First-principles data

## cubic Y$_2$O$_3$ [Ia$\bar{3}$], palladium atom occupying an yttrium lattice site, Wyckoff 8a site, 6-fold coordinated by O, mean neighbour distance 2.28 Å
DFT-HSE06 results
distance between Pd and its nearest neighbor O in the -3 charge state: 2.09 Å
distance of the Pd atom from the lattice site, charge -3: 1.29 Å